HSE06-D3(BJ)//r2SCAN+rVV10 predicts that a neutral O atom on C's site in 4H-SiC(11-20) with an adlayer of H (simulation box cross-sectional area: 1.07 nm2) (remark: r2SCAN+rVV10 missed its lab check; includes a rearrangement of the surface; the dopant has lost some of that site's bonds) has a segregation energy from the fifth atomic layer to the fourth atomic layer (negative if favourable) of 0.14 eV.